Simulation summary

* amorphous Si<sub>3</sub>N<sub>4</sub> with 4.3×10¹⁴ cm⁻² NH<sub>2</sub> and 4.3×10¹⁴ cm⁻² NH, reaction N-[C3H7Cl2Si]* + HfCp(NMe2)3 → N-Hf(C5H5)(NMe2)2* + [C3H7Cl2Si]NMe2 (HfCp(NMe2)3 = (cyclopentadienyl)tris(dimethylamido)hafnium) at a full inhibitor layer of trichloro(propyl)silane (bound by Si(nPr)Cl3 + H* → SiC3H7Cl2* + HCl; 2.6 per nm²), 1.16 nm² surface unit cell, gas-phase pressure of 10 Pa: transition-state theory on optB88-vdW//r2SCAN+rVV10 (remark: not checked against measurements; from a constrained structure, not a true saddle; its edge-sharing tetrahedra may be unusually reactive; one patch of a glass that a learned potential made; the slab has a lower form; with estimated vibrations) log10 of the rate constant of the reaction from the adsorbed state in s⁻¹ (250 °C) -58.9
* clean Co(0001) surface, surface Co atom (bonded to H and 9 Co, and to Si of the adsorbate; 0.1 Å above the adsorbate-free surface's top heavy atom; one of 2 alike) beside reacted SiH2Cl2 (split into Cl2Si (on Co) and 2 × H (on Co)), adsorbate coverage of 1.19 per nm²: r2SCAN ΔSCF on r2SCAN+rVV10 geometries (remark: its lab check passed, but had no case like this; its calibration, in a metal, may not carry over; other products may be lower; about the mean of a spin-split line) core-level Co 2p3/2 binding energy (from the Fermi level, calibrated to one measured line) 778.47 eV